DFT results

Calculations on the Σ85 (13 1 0)[001] symmetric tilt grain boundary in bcc W with r2SCAN yield a shortest W-W contact of 2.59 angstrom.